Simulation summary

At the r²SCAN level, CaLa2B10O19 (C2) shows a ν of the strongest IR band of 1406 1/cm, an intensity of the strongest IR band of 3900 km/mol, a sum of infrared (IR) band intensities of 31338 km/mol and a highest LO frequency of the IR-active modes of 1520 1/cm. According to r²SCAN, YBi2O4Br (P4/mmm) has a ν of the strongest IR band of 277 1/cm, an intensity of the strongest IR band of 4524 km/mol, a sum of infrared (IR) band intensities of 7185 km/mol and a highest LO frequency of the IR-active modes of 542 1/cm. According to r²SCAN, Be2SnSiP4 (I-4) has a ν of the strongest IR band of 554 1/cm, an intensity of the strongest IR band of 990 km/mol, a sum of infrared (IR) band intensities of 2762 km/mol and a highest LO frequency of the IR-active modes of 614 1/cm. According to r2SCAN+rVV10 and r2SCAN, BaSrMgSb2 (Cmc2_1) has a ν of the strongest IR band of 136 1/cm, an intensity of the strongest IR band of 213 km/mol, a sum of infrared (IR) band intensities of 1123 km/mol and a highest LO frequency of the IR-active modes of 261 1/cm.